Computed values

crystal	space group	case	method	remark	result
NaAg2SbBr6	R3	neutral Cu interstitial, 30-atom cell	r²SCAN+D3(BJ)	-	total magnetic moment per cell 1 Bohr magnetons; maximum spin magnetic moment on a single atom 0.424 Bohr magnetons
AlScN₂	Pmc2₁, orthorhombic	Hg replacing Al, sublattice concentration 1/8	GGA-PBEsol	doubtful: the moment doesn't fit the electron count, so bands are partly filled on this k-mesh	total magnetic moment per cell 0.726 Bohr magnetons; maximum spin magnetic moment on a single atom 0.136 Bohr magnetons
SiO2	C2/c	Ir substituting for Si (site 2 of 2), 1 in 18	LDA	-	total magnetic moment per cell 1 Bohr magnetons; maximum spin magnetic moment on a single atom 0.557 Bohr magnetons
Bi₅AuCa₈	I4̄, tetragonal	neutral Bi vacancy (site 1 of 2), 28-atom simulation cell	r²SCAN+D3(BJ)	-	total magnetic moment per cell 1 Bohr magnetons; maximum spin magnetic moment on a single atom 0.107 Bohr magnetons
KPuCO5	P63/mmc	neutral O vacancy (1-fold site), 48-atom cell	vdW-DF2	doubtful: the moment doesn't fit the electron count, so bands are partly filled on this k-mesh	total magnetic moment per cell 10.53 Bohr magnetons; maximum spin magnetic moment on a single atom 4.610 Bohr magnetons
Re₂NiO₈	P3̄m1, trigonal	neutral Re vacancy, 33-atom simulation cell	r²SCAN+rVV10	-	total magnetic moment per cell 7 Bohr magnetons; maximum spin magnetic moment on a single atom 1.711 Bohr magnetons
melilite-type CuBa₂Ge₂O₇	-	P replacing O (next to 2 Ge), sublattice concentration 1/28	GGA-PBEsol	-	total magnetic moment per cell 3 Bohr magnetons; maximum spin magnetic moment on a single atom 0.568 Bohr magnetons
BiAlB2O6	C2	Ge substituting for Al, 1 in 4	r²SCAN-L	-	total magnetic moment per cell 1 Bohr magnetons; maximum spin magnetic moment on a single atom 0.379 Bohr magnetons
orthorhombic CaGe₂O₅	-	Nb replacing Ge (6-fold site), sublattice concentration 1/8	r²SCAN	-	total magnetic moment per cell 1 Bohr magnetons; maximum spin magnetic moment on a single atom 0.519 Bohr magnetons
monoclinic Y₂O₃	C2/m, monoclinic	As replacing O (site 5 of 5), sublattice concentration 1/18	GGA-PBEsol	-	total magnetic moment per cell 1 Bohr magnetons; maximum spin magnetic moment on a single atom 0.389 Bohr magnetons
TeOF₂	Pca2₁, orthorhombic	N replacing O, dopant: N, 12.5%	rVV10	-	total magnetic moment per cell 1 Bohr magnetons; maximum spin magnetic moment on a single atom 0.667 Bohr magnetons
Ga3BP4	Amm2	neutral P interstitial, 32-atom cell	GGA-PBEsol	doubtful: the moment doesn't fit the electron count, so bands are partly filled on this k-mesh	total magnetic moment per cell 0.603 Bohr magnetons; maximum spin magnetic moment on a single atom 0.076 Bohr magnetons
scheelite-type VScO₄	-	Pb replacing vanadium, dopant: Pb, 10%	r²SCAN	-	total magnetic moment per cell 1 Bohr magnetons; maximum spin magnetic moment on a single atom 0.113 Bohr magnetons
CsCuS	Cmcm	Cl substituting for S, 1 in 12	LDA	-	total magnetic moment per cell 0.996 Bohr magnetons; maximum spin magnetic moment on a single atom 0.305 Bohr magnetons
V₂CaO₅	Pmmn, orthorhombic	Nb replacing vanadium, dopant: Nb, 12.5%	GGA-PBEsol	not the ground state; doubtful: the moment doesn't fit the electron count, so bands are partly filled on this k-mesh	total magnetic moment per cell 7.57 Bohr magnetons; maximum spin magnetic moment on a single atom 0.828 Bohr magnetons
TaTe₃	P2₁/m, monoclinic	neutral Te vacancy (site 5 of 6), 32-atom simulation cell	vdW-DF-cx	doubtful	total magnetic moment per cell 0.011 Bohr magnetons
SbSBr	Pnma, orthorhombic	neutral S on the Sb site, 24-atom simulation cell	r²SCAN+D3(BJ)-ATM	-	total magnetic moment per cell 1 Bohr magnetons; maximum spin magnetic moment on a single atom 0.262 Bohr magnetons
MgGeAs₂	I4̄2d, tetragonal	Ti replacing Mg, sublattice concentration 1/8	r²SCAN	-	total magnetic moment per cell 2 Bohr magnetons; maximum spin magnetic moment on a single atom 1.336 Bohr magnetons
VTe₂	P3̄m1, trigonal	Pt replacing vanadium, sublattice concentration 1/9	HSE03	-	total magnetic moment per cell 11.29 Bohr magnetons; maximum spin magnetic moment on a single atom 1.998 Bohr magnetons
TiZnF₆	Fm3̄m, cubic	neutral Zn vacancy, 32-atom simulation cell	r²SCAN	-	total magnetic moment per cell 2 Bohr magnetons; maximum spin magnetic moment on a single atom 0.196 Bohr magnetons
Ga₄SrBaO₈	Imm2, orthorhombic	Pb replacing Ga, sublattice concentration 1/8	MS1	-	total magnetic moment per cell 1 Bohr magnetons; maximum spin magnetic moment on a single atom 0.215 Bohr magnetons
RuLa₂CaO₆	P2₁/c, monoclinic	Sn replacing Ca, sublattice concentration 1/4	LDA	-	total magnetic moment per cell 5.998 Bohr magnetons; maximum spin magnetic moment on a single atom 1.262 Bohr magnetons
Mo₂S₃Te	Pmm2, orthorhombic	Bi replacing Mo (site 4 of 4), sublattice concentration 1/8	HSE	doubtful	total magnetic moment per cell 0.500 Bohr magnetons; maximum spin magnetic moment on a single atom 0.465 Bohr magnetons
GaIn₂Se₂S	P3m1, trigonal	Br replacing Se (site 2 of 4), sublattice concentration 1/16	r²SCAN+rVV10	doubtful: the moment doesn't fit the electron count, so bands are partly filled on this k-mesh	total magnetic moment per cell 0.778 Bohr magnetons; maximum spin magnetic moment on a single atom 0.068 Bohr magnetons